Calculated properties

At the RPBE-D3//r2SCAN+rVV10 level, ZnEt2 adsorbed on GaN(0001), with three F for every four top Ga atoms (non-dissociative adsorption, θ = 0.95 nm⁻²) (remark: not checked against measurements; the slab has an unscreened polarization field; at best metastable, as a reacted form is lower in r2SCAN+rVV10; a bond of the surface opens) shows an adsorption energy (negative if bound) of -1.79 eV.
According to r²SCAN, the 28 In atoms in amorphous multicomponent oxide with In, Ga and Zn cations in a mole ratio of 2:1:2 (melt-quench model no. 5, without defects) (remark: such values missed their lab check, which had only other elements; a learned potential made the glass) has a mean size of the quadrupole coupling C_Q of ¹¹⁵In (over all) of 191 MHz, a mean size of the quadrupole coupling C_Q of ¹¹⁵In (over the 17 bonded to 5 O) of 212 MHz and a mean size of the quadrupole coupling C_Q of ¹¹⁵In (over the 9 bonded to 6 O) of 165 MHz.
According to rev-vdW-DF2 on r2SCAN+rVV10 geometries, one N atom on free-standing graphene with a 21.8° tilt boundary of pentagons and heptagons (remark: r2SCAN+rVV10 missed the one such barrier measured; bonds of the sheet break open; only between two bound sites, not for getting free; leaving the opening costs more; partly strain, at r2SCAN+rVV10's lattice constant) has a barrier to pass through the sheet from where it lands of 1.07 eV.
According to HSE06, the C_O–Ge_Ga pair in β-Ga2O3 (charge 0, spin 1/2, on the Ga site with 4 O at a mean 1.84 Å and the O site with 3 Ga at a mean 1.87 Å, about C1 symmetry, nucleus: Ge with 3 O at 1.79 to 1.81 Å and 1 C at 1.83 Å, part of the defect, 1.83 Å from the atom with the most spin) (remark: the isotropic part lacks core polarization) has a principal ⁷³Ge hyperfine value (smallest in size) of 26.9 MHz, a principal ⁷³Ge hyperfine value (middle in size) of 30.7 MHz and a principal ⁷³Ge hyperfine value (largest in size) of 31.2 MHz.
According to r2SCAN+rVV10 on rev-vdW-DF2 geometries, an ordered monolayer of the thiol C4H10S (R-SH → RS* + H*, R = butyl, H* on a surface anion) on bare tetragonal SrTiO3(001), TiO2-ended (remark: this kind of calculation missed its lab check; at one density or more, protons moved, so the layer isn't quite the equation's product) has a packing density with the lowest energy per molecule (out of 3.3 and 4.95) of 3.30 molecules/nm².
According to HSE06, a vacant O site near the interface of (001)-oriented monoclinic ZrO2 on amorphous SiO2 (d = 6.2 Å from interface 2 into a-SiO2, local coordination 2 × Si) (remark: one site in one model; shallow levels aren't counted; includes a wider rearrangement of the stack) has a stable charge with the Fermi level at the VBM of monoclinic ZrO2 of 2 e and a stable charge with the Fermi level at the CBM of monoclinic ZrO2 of 0.00 e.
According to PBEsol on HSE06 geometries, the Cu_Zn–S_O pair in ZnO (charge 0, spin 1/2, about Cs symmetry, nucleus: S with 1 Cu at 2.22 Å and 3 Zn at 2.25 to 2.26 Å, part of the defect, 2.22 Å from the atom with the most spin) has a quadrupole coupling eQVzz/h of ³³S of -10.6 MHz and a net spin on the atom (in its Voronoi cell) of 0.174 electrons.
At the r2SCAN on HSE06 geometries level, the Ti_Al–Y_Al pair in AlN (charge -1, spin 1, about Cs symmetry, nucleus: Al with 4 N at 1.83 to 1.91 Å, 3.17 Å from the atom with the most spin, mean of 2 alike) (remark: the isotropic part lacks core polarization) shows an isotropic ²⁷Al hyperfine coupling a of 6.42 MHz and an axial ²⁷Al hyperfine coupling b (A∥ = a + 2b) of 0.57 MHz.
According to RPBE//rev-vdW-DF2, N2O* → N2* + O* on Rh(111) with 2.5 Me-amd per nm² (1.57 nm² cell, Me-amd: N,N'-dimethylacetamidinate) has a reverse activation barrier from the separately adsorbed products of 2.50 eV and an energy of the transition state relative to the gas-phase reactant of 0.29 eV.
At the rev-vdW-DF2//r2SCAN+rVV10 level, the removal of one surface atom as CF4(g) on H-covered 4H-SiC(000-1) face (H:C = 1:1 in the top layer) after 12.2 H per nm² are replaced by F (surface area of 0.98 nm² per cell) (remark: not checked against measurements; a rebuilt layer, which a real surface needn't reach; an upper bound; on the hexagonally stacked one of this polytype's two terraces) shows a removal energy (at the easiest site found, with any ligands taken from the surface) of 12.94 eV.
According to harmonic transition-state theory on rev-vdW-DF2, CHC* → C2* + H*, Al/Cu-terminated θ-CuAl2(101) (remark: this method missed its lab check on barriers; the surface itself rearranges) has a log10 of the forward rate constant in s⁻¹ (200 °C) of -0.6, a log10 of the forward rate constant in s⁻¹ (300 °C) of 1.8, a log10 of the forward rate constant in s⁻¹ (400 °C) of 3.5 and a log10 of the backward rate constant in s⁻¹ (300 °C, per site at unit coverages) of 5.0.
According to r2SCAN ΔSCF on r2SCAN+rVV10 geometries, an O atom (in C6H15O3Ti; bonded to H and Ti, and to Hf of the surface) of the adsorbed product of the step O-Ti(OiPr)3* + H2O → O-Ti(OH)(OiPr)2* + iPrOH (earlier: Ti(OiPr)4 binds at O-H and loses OiPr as iPrOH) on hydroxylated m-HfO2(-111) with terminal and bridging OH coverages of 2.3 and 2.3 nm⁻² (at a coverage of 0.76/nm²) (remark: not checked against measurements; the product may have lower forms) has a core-level O 1s binding-energy shift (relative to O bonded to 2 H in gaseous H2O) of -2.67 eV, an initial-state part of the O 1s shift (relative to O bonded to 2 H in gaseous H2O) of 0.61 eV and a final-state (screening) part of the O 1s shift (relative to O bonded to 2 H in gaseous H2O) of -3.28 eV.
According to ωB97X-D3(BJ), the transition state of the gas-phase ligand exchange Ir(EtCp)(CO)2 + AlCl3 → IrCl(CO)2 + Al(EtCp)Cl2 (step 1 of 2 on the singlet surface) has a Ir-C distance (bond that the reaction breaks) of 2.18 Å, a Ir-C Mayer bond order (bond that the reaction breaks) of 1.93, a Al-Cl distance (bond that the reaction breaks) of 2.17 Å, a Al-Cl Mayer bond order (bond that the reaction breaks) of 0.98, a Ir-Cl distance (bond that the reaction forms) of 3.00 Å and a Ir-Cl Mayer bond order (bond that the reaction forms) of 0.12.
According to rev-vdW-DF2//r2SCAN+rVV10, the etch step Cl2(g) → Cl (on a further Ge) + Cl (on a further Ge), with the surface's Ge-Ge and Ge-Ge parted, and Ge-H formed (the first reaction of Cl2 near the Ge-Ge back bond of (*Ge)GeCl3; once the site has reacted with 2 HCl) on Ge(111) with a monolayer of H (one on each outermost Ge atom) (simulation cell of 1.25 nm²) (remark: r2SCAN+rVV10 missed its lab check on barriers; another bond may react more easily) has an activation barrier (from the adsorbed state) of 0.33 eV, a transition-state energy (relative to the separated reactants) of -0.01 eV, a reverse barrier of 0.94 eV and an overall barrier (largest rise from any state to a later one) of 0.33 eV.
According to ωB97X-D3(BJ), gaseous VCl3(NEt2) (name: trichloro(diethylamido)vanadium) has a largest Cl-V-N angle of 108 degrees.
At the PBEsol (partly with r2SCAN force constants) + T-matrix and Boltzmann transport level, N_Sb in AlSb (charge state -1, 1 unpaired electron, free-carrier scattering neglected, defect concentration 1 × 10²⁰ cm⁻³) (remark: the same calculation in r2SCAN missed its lab check on dopants that give free carriers; the defect's scattering is probably a little low; leaves out scattering by the defect's spin or reorientation) shows a mean phonon-defect scattering rate (0.5 THz) of 0.23 ns⁻¹, a mean phonon-defect scattering rate (1 THz) of 4.7 ns⁻¹, a mean phonon-defect scattering rate (1.5 THz) of 26 ns⁻¹, a mean phonon-defect scattering rate (2 THz) of 100 ns⁻¹ and a mean phonon-defect scattering rate (3 THz) of 150 ns⁻¹.
At the RPBE on r2SCAN geometries level, Y migration by the vacancy mechanism in TiC (Fm-3m) (on Ti's site, paired with a vacancy of Ti, rich limits set by the pure elements or spontaneous vacancies, ignoring other compounds) (remark: the same calculation in r2SCAN missed its lab check; an upper bound; a lower path may be missing; diffusion in real samples may be far faster) shows an activation energy of diffusion with equilibrium vacancies (Ti-rich) of 8.32 eV and an activation energy of diffusion with equilibrium vacancies (C-rich) of 7.82 eV.
At the optB86b-vdW on r2SCAN geometries level, Ge migration by the vacancy mechanism in IrAl (Pm-3m) (on Ir's site, paired with a vacancy of Ir) (remark: the same calculation in r2SCAN missed its lab check; an upper bound) shows an activation energy of diffusion at a fixed vacancy concentration of 4.17 eV.
According to PBEsol, C1 (CaF2-type) NiSi2 with Mo substituted on Ni sites at the Σ11 (113)[1-10] symmetric tilt grain boundary (area per solute atom of 0.72 nm²) (remark: not checked against measurements; the cut leaves faces that lie above the crystal's plain ones) has a Rice-Wang change in the work of separation per solute atom (negative if embrittling) (solute left where the cleavage finds it) of 1.02 eV.
At the ωB97M-V//ωB97X-D3(BJ) level, the gas-phase protolysis Si(CH3)4 + CH3CH2OH → Si(CH3)3(OCH2CH3) + CH4 shows a Eckart tunneling factor at the highest transition state (100 °C) of 1.6, a Eckart tunneling factor at the highest transition state (200 °C) of 1.3, a Eckart tunneling factor at the highest transition state (300 °C) of 1.2 and a Eckart tunneling factor at the highest transition state (400 °C) of 1.1.
According to ωB97X-D3(BJ), the gas-phase ligand exchange Ni(CH2CHCH2)Cp + Ga(CH3)3 → Ni(CH3)Cp + Ga(CH2CHCH2)(CH3)2 has a reaction entropy at 298 K and 1 bar of 51.5 J/(mol K) and a zero-point contribution to the reaction enthalpy of -4.6 kJ/mol.
At the r2SCAN+rVV10 level, initially clean rutile GeO2(110) with 8.4 adsorbed HBr molecules per nm² (surface area of 1.07 nm² per cell) (remark: a rebuilt layer, which a real surface needn't reach; sensitive to the slab's thickness) shows a mean Bader charge before the modification (lifted surface Ge bonded to 3 Br of the added atoms) of 2.52 e and a mean Bader charge after the modification (lifted surface Ge bonded to 3 Br of the added atoms) of 1.80 e.
At the DD-PBE0 on r2SCAN geometries level, amorphous SiO2 (densified) containing one interstitial Rh atom (charge state +1, E_F at midgap, averaged over the lowest-energy site of each cell) (remark: not checked against measurements; the glass is a bond-switching model) shows a solution energy (against a free Rh atom) of -2.09 eV.
According to HSE06-D3(BJ)//r2SCAN+rVV10 with a CCSD(T) cluster correction, the reaction O-SiMeCl2* + NH3 → O-SiMeCl(NH2)* + HCl (co-reactant's ligand exchange; following O-H* + SiMeCl3 → O-SiMeCl2* + HCl; the grafted Si is bonded to one O of the surface) on α-cristobalite SiO2(101) at a hydroxyl coverage of 4.9 nm⁻² (one OH per silanol Si) (in-plane supercell area of 1.63 nm²) (remark: r2SCAN+rVV10 missed its lab check on barriers) has an activation barrier (largest rise from a minimum to a saddle) of 0.79 eV, a transition-state energy (relative to the separated reactants) of 0.14 eV, a reverse barrier (from an intermediate) of 0.46 eV and an overall barrier (largest rise from any state to a later one, desorption included) of 0.81 eV.
At the ωB97M-V//r2SCAN+rVV10 level, the reaction O-H* + Ti(OMe)4 → O-Ti(OMe)3* + MeOH (first ligand exchange) on hydroxylated anatase TiO2(001), with 4.7 terminal OH per nm² (1.28 nm² cell) (remark: not checked against measurements) shows an adsorption energy before reaction (negative if bound) of -2.38 eV, a reaction energy (from the separated reactants to the separated products) of -1.22 eV, a reaction energy (from the separated reactants to the separated products, at the best site found) of -1.48 eV, a reaction energy (from the separated reactants to the adsorbed products, before desorption) of -1.53 eV and a desorption energy of the gaseous product of 0.31 eV.
At the r2SCAN+rVV10 level, the band of the bend of SiH bonded to B, two Si and Sn (2 modes per cell) at the reacting site after the step BH3(g) → BH2* + H* (at the two atoms of one dimer (bare Si and bare Sn)) on clean Si(001)-2×1 (2.4 nm² cell) (remark: the product may have lower forms) shows a harmonic wavenumber (intensity-weighted mean) of 614 cm-1.
At the HSE06 on r2SCAN+rVV10 geometries level, an antiparallel bilayer of Bi2SeTe2 in AbCaB CbAcB stacking (sites lettered from the bottom, anions in capitals) (remark: not checked against measurements) shows a calculated band gap of 1.05 eV.
According to HSE06 on r2SCAN geometries, an O atom (bonded to 4 In; 3.43 Å from the defect) at an O vacancy with one H 3.4 Å away (charge -1; as H on metal; the missing O was bonded to 3 In and 1 Zn; the metals nearest to the vacant site are In at 1.7 Å, In at 2.0 Å, In at 2.4 Å, In at 2.5 Å and Zn at 3.7 Å) in amorphous In-Zn oxide (In:Zn = 5:1) (remark: such values missed their lab check; a learned potential made the glass; the structure isn't a minimum in HSE06; it may ionize in a larger cell; metals trap two of the electrons, and in HSE06 such forms are almost never as stable as charge +1) has a quadrupole coupling C_Q of ¹⁷O of 0.96 MHz.
According to RPBE ΔSCF on r2SCAN+rVV10 geometries, a C atom (bonded to 2 O and C) of intact adsorbed tBuCOOH on uncovered (0001) face of cobalt (at a coverage of 1.19/nm²) (remark: not checked against measurements) has a core-level C 1s binding-energy shift (relative to C bonded to 2 O and C in gaseous tBuCOOH, after adding the adsorbate-free surface's work function) of -2.35 eV.
At the rev-vdW-DF2 level, a bilayer of BiTeCl (Te-Bi-Cl from the bottom) on BiTeCl (Cl-Bi-Te from the bottom) midway between AcB CbA and AcB AcB stacking (sites lettered from the bottom, anions in capitals) (remark: not checked against measurements; sensitive to the choice of valence shells) shows an energy relative to AcB CbA stacking of 14.74 meV per unit cell and an interlayer spacing between the facing atomic planes of 3.340 Å.
At the r2SCAN+rVV10 on r2SCAN geometries level, an interstitial Co atom in normal-density a-SiO2 generated by bond switching (defect charge +1, ensemble average over cells) (remark: not checked against measurements; the glass is a bond-switching model) shows a barrier to migrate 10 Å from its lowest site of 0.83 eV.
At the rev-vdW-DF2 level, the band of the wag of NH2 bonded to Mo and N (one mode per cell) at the reacting site after the step N2H4 → NHNH2* + H* (N2H4 dissociates at a bond to H) on Mo(110) with 0.5 ML O in threefold hollows, (2×1) (in-plane cell area of 1.1 nm²) (remark: not checked against measurements; the product may have lower forms) shows an infrared intensity (per cell, field normal to the surface) of 18 km/mol.